Within rSCAN, Pb3Hf2SnO9 (space group Pm) (using the Pb3Ti2SnO9 cell parameters) (remark: doubtful) is found to have an electron band mass of 0.33 m_e.

LiZr2NiIn (space group Cmmm) was studied in MACE-MPA-0 (machine-learned potential), where its E_form equals -0.23 eV per atom.

TmCo2Si2 (space group I4/mmm) was studied in DFT-PBE, where its atomic volume equals 14.6 Å³/atom.

Within optB88-vdW, Sr2TiNbO6 (space group P4/mmm) is found to have an atomic volume of 12.9 Å³/atom.

Within r2SCAN+D3(BJ), HgSn2ZnO4 (space group P4/nmm) is found to have an atomic volume of 15.1 Å³/atom.

SiCO4 (space group P2) (+4.5% biaxial strain in the (001) plane) was studied in HSE06@PBE, where its theoretical minimum direct energy gap equals 8.089 eV.

Si3Ge2Sn (space group Imm2) (-0.8% uniaxial strain along [100]) was studied in PET-MAD-S 1.6 (machine-learned potential), where its atomic volume equals 23.1 Å³/atom.

MgPbS2 (space group P-4m2) was studied in HSE06@PBE, where its theoretical bandgap equals 1.51 eV.